Computed values

Task: estimate the DFT-PBEsol result for tetragonal ScAg2Ga2 intermetallic [I4/mmm].
Answer: lowest zone-center optical phonon frequency (negative if imaginary) 88.63 cm-1